Simulation summary

Compound; Symmetry; Functional; Result
MgHf(BO3)2; R-3; r²SCAN+rVV10; "volumetric mass density 5.50 g/cc; signed distance to the hull of all other phases (positive above) 4 meV per atom; cohesive energy Ec 6.92 eV atom⁻¹"
RuSc6NaI12; R3; r²SCAN+rVV10; formation energy -1.26 eV atom⁻¹